Within r2SCAN, YNb3N4 (R-3m) is found to have a heat of formation of -1.33 eV atom⁻¹.

Cs2PdBr4Cl2 (I4/mmm, no. 139) was studied in r2SCAN, where its heat of formation equals -1.28 eV atom⁻¹.

Bi3CuO4Br2 (Amm2, no. 38) was studied in r²SCANh, where its heat of formation equals -1.08 eV atom⁻¹.

LiCuF4 (lithium copper fluoride) (P2_1/c, no. 14) was studied in r2SCAN, where its heat of formation equals -2.13 eV atom⁻¹.

intermetallic Ho3Ni3Ga (Cmcm, no. 63) was studied in r2SCAN, where its heat of formation equals -0.54 eV atom⁻¹.

CaMgSe2 (P3m1) was studied in HSE06, where its heat of formation equals -1.70 eV atom⁻¹.

Within r2SCAN, LiBH4 (Pnma) is found to have a heat of formation of -0.37 eV atom⁻¹. Experimentally, LiBH4 (Pnma) has a formation enthalpy of -194 kJ/mol.

Within r2SCAN, LaAgAs2 (lanthanum silver arsenide) (P4/nmm, no. 129) is found to have a heat of formation of -0.93 eV atom⁻¹.

Within r2SCAN, PbHfF6 (lead hafnium fluoride) (R-3m, no. 166) is found to have a heat of formation of -3.46 eV atom⁻¹.

Within r2SCAN, Cr2TaNbO8 (Imm2) is found to have a heat of formation of -2.77 eV atom⁻¹.

vanadium sesquioxide (V2O3) (P-1, no. 2) was studied in r²SCAN+U, where its heat of formation equals -2.29 eV atom⁻¹. Experimentally, V2O3 (hexagonal, R-3c) has a formation enthalpy of -1218.8 kJ/mol (298 K).

Within r2SCAN, ZrTe (P63/mmc) is found to have a heat of formation of -1.00 eV atom⁻¹.

Within r²SCAN+rVV10, rock-salt sodium iodide is found to have a heat of formation of -1.47 eV atom⁻¹. When NaI (Fm-3m) is measured, the formation enthalpy is -288 kJ/mol (298 K).

cubic rubidium hexabromostannate was studied in PBE, where its heat of formation equals -1.22 eV atom⁻¹.

Within r²SCAN+U, NiInO3 (nickel indium oxide) (Cmcm, no. 63) is found to have a heat of formation of -1.35 eV atom⁻¹.

Within r2SCAN, Dy4Ni2InGe4 (C2/m) is found to have a heat of formation of -0.87 eV atom⁻¹.